formula  symmetry  method  elastic stiffness coefficient c33 [GPa]  elastic stiffness coefficient c44 [GPa]  Poisson's ratio (Voigt–Reuss–Hill average)  speed of sound (longitudinal, polycrystalline) [km s⁻¹]  transverse sound velocity v_t of the polycrystalline aggregate [km s⁻¹]  Debye temperature from elastic constants [K]
Ti3Ir2Zn3  P-62m, hexagonal  PBEsol  260.5  71.98  0.324  4.906  2.506  336.4
Nb2WGe2  P4/mbm  r2SCAN  275.0  133.2  0.282  5.720  3.152  413.6
Ga13C2  R-3m, rhombohedral  r2SCAN  141.6  34.92  0.295  4.830  2.606  322.2
Al2TeSe4  I4/m, tetragonal  r2SCAN  86.74  20.03  0.127  3.382  2.211  240.8